TaPt (P4/mmm, No. 123) by PBEsol+SOC -> density of states N(E) averaged over approximately EF ± 0.2 eV 0.564 states/eV per atom
Cs2VI3F (Immm), +3% uniaxial strain along [010] by GGA-PBEsol -> density of states N(E) averaged over approximately EF ± 0.2 eV 0.399 states/eV per atom, DOS spin polarization near EF 100 %, maximum atom-resolved spin moment 2.314 μB, elastic strain energy 3.312 meV/atom, uniaxial stress (+ tensile, − compressive) 1.066 GPa